a-InGaZnO$_{4}$ obtained at a quenching rate of 3 K ps⁻¹, Zn atom (neighbours O at 1.87, 1.98, 2.02 and 2.43 Å; H at 1.70 Å; nearest metal Zn at 2.80 Å; 1.7 Å from the defect) at an O vacancy holding one H (charge 0; as H on metal; the missing O was bonded to 2 In, 1 Ga and 1 Zn; nearest metals In at 1.6 Å, Ga at 2.3 Å, Zn at 2.3 Å, In at 2.4 Å and Ga at 3.4 Å) by r2SCAN (remark: a learned potential made the glass; it may ionize in a larger cell; this form is never the stable one in HSE06) → integrated s spin density within the atom's PAW sphere 0.005 electrons, p spin population ρ$_{p}$ inside the atom's PAW sphere 0.008 electrons, d spin density integrated over the atom's PAW sphere 0.005 electrons